A (112̄0) slab of RuNi in R3̄m (9.2 Å thick film) was studied in DFT (PBE), where its specific surface energy equals 2.52 J/m^2.